DFT results

Ba2Zn5Ge3 (space group Ibam) by r²SCAN -> bulk modulus 58 GPa
CaAu2Si (space group No. 63) by r²SCAN -> volume 20.9 Å³/atom
Nd2ZnIrO6 (space group P21/c) by r²SCAN -> formation energy -2.44 eV/atom
GeTeS (space group No. 14) by r2SCAN+D4 -> volume 29.2 Å³/atom
perovskite gadolinium orthogallate by r2SCAN with the gap of HSE06, with independent particles -> film's extinction coefficient k at 193 nm 0.46, film's refractive index n at 193 nm 2.58
B1 calcium polonide by AMSET without the carriers' screening of phonons (r2SCAN's bands fitted to HSE06's, with spin-orbit coupling) -> mobility of holes at 600 K by AMSET 27 cm²/(V s), peak power factor with holes at 600 K by AMSET 6.1 μW/(cm K²), Seebeck coefficient with 10¹⁹ holes per cm³ at 600 K by AMSET 300 μV/K, peak figure of merit with holes at 600 K for an assumed lattice 0.28, mobility of holes at 600 K by AMSET along the second-best axis 27 cm²/(V s), rate at which polar phonons scatter holes in the pure crystal at 600 K 166.2 per ps
CdBeS2 (space group No. 122) by AMSET without the carriers' screening of phonons (r2SCAN's bands fitted to HSE06's, with spin-orbit coupling) -> mobility of electrons at 900 K by AMSET 24 cm²/(V s), peak power factor with electrons at 900 K by AMSET 3.8 μW/(cm K²), Seebeck coefficient with 10¹⁹ electrons per cm³ at 900 K by AMSET -279 μV/K, peak figure of merit with electrons at 900 K for an assumed lattice 0.28, mobility of electrons at 900 K by AMSET along the second-best axis 25 cm²/(V s), rate at which polar phonons scatter electrons in the pure crystal at 900 K 214.5 per ps
kappa-phase Hf9W4Fe by r²SCAN -> formation energy -0.05 eV/atom
AgZnGaTe3 (space group No. 8) by r2SCAN+rVV10 -> bulk modulus 50 GPa
La3NiGa10 (space group No. 47) by r2SCAN+rVV10 -> volume 20.1 Å³/atom
orthorhombic YPdAl by r²SCAN -> width of the hyperbolic range of photon energy 0.00 eV, chroma C* 4, lightness L* 79.8, redness a* 0.00, yellowness b* 4, least plasma energy over polarisations 2.81 eV
ordered ScSe0.8S0.2 (space group No. 87), (310) surface plane by PBEsol -> work function 3.21 eV
magnesium pyrosulfate (space group No. 2) by HSE06 -> volume 13.8 Å³/atom
BiScS3 (space group No. 62), temperature: 300 by Boltzmann equation in r2SCAN+rVV10 -> mean lattice thermal conductivity at 300 K by the Boltzmann equation in r2SCAN 2.73 W/(m K), lattice thermal conductivity in its worst direction at 300 K by the Boltzmann equation in r2SCAN 1.26 W/(m K), ratio of the best direction's lattice thermal conductivity to the worst's at 300 K by the Boltzmann equation in r2SCAN 4.21, mean width of the phonons, as a share of their frequency, in r2SCAN with dispersion forces at 300 K 2.1 %, share of the lattice thermal conductivity that is tunnelling between modes in r2SCAN with dispersion forces at 300 K 7.70 %
ordered Cd0.25Zn0.75Te (space group No. 121) by HSE06 -> calculated least direct gap 2.00 eV, calculated band gap with spin-orbit coupling 1.69 eV
ordered Hg0.2Cd0.8S (space group No. 160), pair: Cd Hg by a learned potential, in random cells that it relaxed and DFT didn't -> ordering energy by a learned potential, in cells that it relaxed and DFT didn't 0.0 meV per atom